rVV10 gives O6 Pb3 Se1 (space group Cmcm) a m_e* of 0.65 m_e.
PBE gives Ag1 Cs2 S4 Ta1 (space group Fddd) (remark: doubtful) a m_e* of 2.44 m_e.
PBE+U predicts that SrAl2TiO6 (space group R32) (at 7.5 GPa) has a m_e* of 1.26 m_e.
revPBE gives Li2 O2 Pb1 (space group C2/c) a m_e* of 0.58 m_e.
PBE predicts that Ag1 F1 O1 Sr1 (space group P4/nmm) has a m_e* of 0.40 m_e.
PBE predicts that Ca1 O6 Sn1 Ti2 (space group P4/mmm) (remark: doubtful) has a m_e* of 0.63 m_e.
PBEsol gives ordered Cd1.5Mg1.5P2 (space group P-42m) (remark: doubtful: the gap is so narrow that the bands may be inverted) a m_e* of 0.05 m_e.
PBE gives Al1 La1 O6 Sn1 Ti1 (space group F-43m) (-3.6% uniaxial strain along [001]) a m_e* of 1.10 m_e.
LAK predicts that Cl6 In1 K3 (space group Fm-3m) (at 1.5 GPa) has a m_e* of 0.47 m_e.
PBE predicts that GdScO3 (space group Pnma) (+3% uniaxial strain along [100]) (remark: doubtful) has a m_e* of 4.36 m_e.
TPSS gives K1 O6 Sc1 Ti2 (space group Amm2) (remark: doubtful) a m_e* of 2.03 m_e.
RPBE gives Ge2 S5 Se5 Sn3 (space group P3m1) (remark: doubtful: the gap is so narrow that the bands may be inverted) a m_e* of 0.49 m_e.